DFT results

compound	system	functional	remark	alloy formation energy referenced to the corresponding InS and InTe sheets [meV atom⁻¹]
In4TeS3	sheet	MACE-MPA-0 (machine-learned potential)	-	15.82
In4Te3S	two-dimensional (2D) nanosheet	PBE	-	7.521
In2TeS	two-dimensional (2D) nanosheet	LDA	doubtful: it includes the strain energy of another functional's geometry	4.772